Computed values

Compound, Space group, System, Functional, Remark, Result
Ca2GeTe3, No. 71, -, PBEsol, -, cell volume per atom 30 Å³/atom
In2Al5As6Sb, No. 8, "Pb_Al (site 1 of 5), 1 out of 10", PET-OMat-S (machine-learned potential), -, substitution energy E_sub 1.5 eV
Cs2CuAuCl6, I4/mmm, "O substituting for Cl (next to 1 Au), 1 in 18", r²SCANh, -, theoretical maximum gap around the Fermi energy 1.819 eV; theoretical E_gap (HOMO-LUMO) 0.600 eV; net μ_spin per cell 1 μB; highest spin moment of any atom 0.575 μB
Tl3SeF(010) surface, No. 11, 6.3-Å-thick slab, BEEF-vdW, -, theoretical smallest direct gap 1.208 eV
strontium scandium oxide Sr3Sc4O9, No. 146, "K_Sr (site 3 of 3), 1 out of 6", HSE06, doubtful: it includes the strain energy of another functional's geometry, substitution energy E_sub 4.9 eV
two-layer pseudowollastonite (CaSiO3), No. 15, "Se_Si (site 1 of 2), 1 out of 6", r²SCAN0, -, theoretical maximum gap around the Fermi energy 4.907 eV; theoretical E_gap (HOMO-LUMO) 4.907 eV
BaPdSn, P213, "neutral Pd vacancy, 24-atom cell", HSE06, -, density of states within about 0.4 eV of the Fermi energy 0.334 states/eV per atom
barium nickel germanide BaNiGe, No. 62, "(010) surface plane, 4.2-Å-thick slab", r²SCAN+rVV10, -, VBM depth below vacuum 2.6 eV
cesium copper bromide CsCuBr3, No. 139, -, PBEsol+DMFT, -, largest long-lived d-shell local moment in the paramagnetic state 0.012 μB; instantaneous d-shell moment (maximum over sites) 0.443 μB
TiAl2, C2/m, "Cd substituting for Ti, 1 in 18", vdW-DF-C09, -, density of states within about 0.4 eV of the Fermi energy 0.485 states/eV per atom
CrNi7, P-6m2, "Au substituting for Ni (site 3 of 3), 1 in 21", HISS, -, density of states within about 0.4 eV of the Fermi energy 0.255 states/eV per atom; degree of spin polarisation around E_F 0.24 %; highest spin moment of any atom 3.539 μB
FePd3Cu, Cmcm, "(100) surface, 7.8 Å film", PBEsol, -, magnetic moment 0.8 Bohr magnetons per atom